formula  symmetry  system  theory  remark  result  experiment
sodium sulfide (Na2S)  P63/mmc  -  MACE-MPA-0+D3(BJ) (machine-learned potential)  -  relative energy E_rel (reference: Fm-3m structure) 66.89 meV/atom  -
HgAsNI2  Amm2  pressurized to 3 GPa  r²SCAN  -  theoretical band gap 1.1 eV  -
In2AlPSb2  C2/m  pressurized to 6 GPa  GGA-PBE  -  mean density of states in a window of roughly ±0.4 eV centred on EF 0.304 states/eV per atom  -
AgAuSe  Fddd  -  PBE+D3(BJ)  -  formation energy per atom 0.1 eV per atom  -
SnZnSSe  -  2D form  HSE  doubtful  theoretical band gap 0.5 eV  -
HfTiC  R3m  +1.5% (10-10) biaxial strain  LDA  -  mean density of states in a window of roughly ±0.2 eV centred on EF 0.597 states/eV per atom; mean magnitude of the group velocity on the Fermi surface 3.126 10⁵ m/s  -
NbSiC2  Ima2  -  PET-OMat-S (machine-learned potential)  -  polycrystalline shear modulus in the Voigt-Reuss-Hill approximation 59.04 GPa; Hill-averaged Young's modulus 159.9 GPa; highest Γ-point phonon frequency of the simulation cell 726.8 cm^-1; energy relative to the ordered R3m structure 52.77 meV/atom  -
wurtzite aluminum antimonide  -  -0.75% (0001) biaxial strain  GGA-PBEsol  doubtful  mean electronic dielectric constant ε∞ 11.66; orientationally averaged refractive index in the long-wavelength limit 3.415  unstrained AlSb (F-43m): electronic permittivity 10.3 (286 K); unstrained AlSb (zincblende, F-43m): refractive index 3.4 (at 785 nm)
Ba2SrTi3O9  P3m1  -  PBEsol0  -  theoretical band gap 4.6 eV  -
NbMoCN  P3m1  -  GGA-PBE  -  mass density 8.355 g/cm3; mean NN distance 2.195 Å; unit cell dimension a 2.936 Å; c-axis lattice parameter 5.721 Å; mean bond length between the Mo site and its 6 nearest neighbours 2.179 Å  -
ZrTa3C4  C2/m  -  GGA-PBEsol  -  mean density of states in a window of roughly ±0.4 eV centred on EF 0.289 states/eV per atom  -
SrPbSn2O6  Amm2  uniaxially strained by -1.5% along [010]  GGA-PBE  -  longest Sn–neighbour distance in the first coordination sphere 2.116 Å; average lateral strain 0.365 %  -